Simulation summary

hybrid DFT (HSE06) gives the (0 0 1) surface plane of Gd3O24Y13 (space group C2) (top layer YO3, then 2 Y, from the bulk band edges) an ionization energy of 5.7 eV.
DFT (r2SCAN) predicts that the (1 0 0) surface plane of Eu5Pb3 (space group I4/mcm) (top layer Eu, then Pb) has a tensile surface stress τ averaged over in-plane directions of -0.5 N/m.
r2SCAN+rVV10 with HSE06 band edges gives AuK5P2 (space group P6_3/mmc) a p-type pinning energy E_pin(p) − E_VBM of 0.21 eV.
hybrid DFT (HSE06) gives BrLuTe (space group Pmmn) a theoretical E_g (monolayer) of 2.03 eV.
DFT (r2SCAN) predicts that the (1 1 0) surface plane of perovskite-type BPrRh3 (top layer PrRhB, then 2 Rh) has a work function of 3.0 eV.
hybrid DFT (HSE06) predicts that a pair made of a substitutional tellurium impurity and a substitutional indium impurity (Te_Si–In_Si) in Si (elemental silicon) has a binding energy ((In_Si-Te_Si)⁺¹ from In_Si⁻¹ + Te_Si⁺², energy cost of separating the pair) of 1.35 eV and a binding energy ((In_Si-Te_Si)⁰ from In_Si⁻¹ + Te_Si⁺¹, energy cost of separating the pair) of 1.02 eV.
DFT (r2SCAN) gives the (010) surface of Ca4PNSe (space group Cmcm) (ending in Ca over Ca and PSe, from the bulk band edges) an electron affinity (EA) of 2.1 eV.
r2SCAN with HSE06 band edges predicts that a nitrogen vacancy (V_N) in Mg3N4SiSr (space group I4_1/a) (site 16f at 0.05 0.08 0.2) (remark: further charges may be stable) has an E_ZPL (electron capture, initial charge +2) of 2.70 eV, a Franck-Condon shift d_FC for capture of an electron by a center of charge +2 of 0.91 eV, a mean energy of the phonons coupled to electron capture by a center of charge +2 of 57 meV, a Huang–Rhys factor (lower bound) for electron capture in the +2 charge state of 16.0, a classical activation energy for non-radiative electron capture by a centre of charge +2 of 0.87 eV and a luminescence peak if a centre of charge +2 captures an electron radiatively of 1.78 eV.
r2SCAN+rVV10 with HSE06 band edges predicts that interstitial Bi in Sr4BiI5 (space group C2/m) (remark: further charges may be stable) has an unpaired electron count at charge +2 of 1, an unpaired electron count at charge +1 of 0.00, an unpaired electron count at charge -1 of 0.00 and an unpaired electron count at charge -3 of 0.00.
hybrid DFT (HSE06) predicts that the (0 0 1) surface plane of Nb12O33W (space group C2) (top layer a half layer of O, then O and Nb, from the bulk band edges) has an electron affinity (EA) of 5.1 eV.
hybrid DFT (HSE06) gives the (1 0 0) surface plane of Cu3Sb4Y3 (space group I-43d) (top layer a half layer of Y2Cu2, then 2 Sb, from the bulk band edges) an electron affinity (EA) of 3.5 eV.
DFT (r2SCAN) gives the (1 0 0) surface plane of GeLi (space group I4_1/a) (top layer Li, then Ge, Li and Ge) a tensile surface stress τ averaged over in-plane directions of 1.2 N/m.
r2SCAN with HSE06 band edges gives a sulfur interstitial (S_i) in AgBiS2 (silver bismuth sulphide) (space group R-3m) (in the growth that favours it most) a defect formation energy with E_F halfway between the VBM and CBM of 1.03 eV.
DFT (r2SCAN) gives a random alloy of Ni0.492Co0.508 (space group Fm-3m) an alloy mixing energy E_mix of 6.3 meV/atom, a regular-solution coefficient of the mixing energy of 0.025 eV per shared site, a net spin moment m_s of 1.28 Bohr magnetons per atom, a ρ of 9.21 g/cm³ and an excess volume relative to Vegard's law of -0.7 %.
DFT (r2SCAN) predicts that the (1 1 0) surface plane of AuKO8S2 (space group C2/c) (top layer K, then 2 O, from the bulk band edges) has an ionization energy of 6.3 eV.
r2SCAN with HSE06 band edges predicts that Cr on Si's site in 4H-SiC (space group P63mc) (site 2b at 1/3 2/3 0.25) has an E_ZPL (electron capture, initial charge +1) of 2.64 eV, a Franck-Condon shift d_FC for capture of an electron by a center of charge +1 of 0.34 eV, a mean energy of the phonons coupled to electron capture by a center of charge +1 of 95 meV, a Huang–Rhys factor (lower bound) for electron capture in the +1 charge state of 3.5, a classical activation energy for non-radiative electron capture by a centre of charge +1 of 3.92 eV and a luminescence peak if a centre of charge +1 captures an electron radiatively of 2.30 eV.